MACE-MPA-0 (machine-learned potential) gives In2AlGaSe4 (C2) (remark: without LO-TO splitting) a maximum zone-center phonon frequency (no LO-TO splitting) of 341 1/cm.
DFT-LDA predicts that LaScNiCu (Amm2) has a density of electronic states g(E) within roughly 0.2 eV on either side of the Fermi level of 0.833 states/eV per atom.